Computed values

According to HSE06 ΔSCF on r²SCAN+rVV10 geometries, a surface In atom (bonded to 5 O, and to Cl of the adsorbate; 0.8 Å below the adsorbate-free surface's top heavy atom) beside reacted HfCl4 (split into Cl3Hf (on In and O) and Cl (on In)) on clean bixbyite In2O3(111) surface (at a coverage of 0.56/nm²) (remark: its lab check passed, but had no case like this; its calibration, in a metal, may not carry over; other products may be lower) has an EB(In 3d5/2) (adsorbate-free surface E_vac = 0, calibrated to one experimental line) of 449.28 eV.
At the r²SCAN ΔSCF on r²SCAN+rVV10 geometries level, an In atom (bonded to 3 C, and to 3 Cu of the surface) of intact adsorbed InCp on bare Cu(111) slab (at a coverage of 1.14/nm²) (remark: its lab check passed, but had no case like this; its calibration, in a metal, may not carry over) shows an In 3d5/2 core-level binding energy relative to EF (calibrated against one experimental peak) of 444.34 eV.